1. (101) face of α-cristobalite (SiO2) bearing 4.9 single silanols (≡Si–OH) per square nanometre, reaction O-SiCl3* + H2O + pyridine → O-SiCl2(OH)* + pyridine·HCl (co-reactant's ligand exchange; following O-H* + SiCl4 → O-SiCl3* + HCl; the grafted Si is bonded to one O of the surface), 1.63 nm² supercell: HSE06-D3(BJ)//r²SCAN+rVV10 (remark: r2SCAN+rVV10 missed its lab check on barriers; a higher saddle may lie on the way; the saddle covers only a later part of the step) E(TS) − E(adsorbed reactants) 0.25 eV, transition-state energy relative to the separated reactants -1.51 eV, overall Ea (max. rise from any state to a later state, incl. desorption) 1.52 eV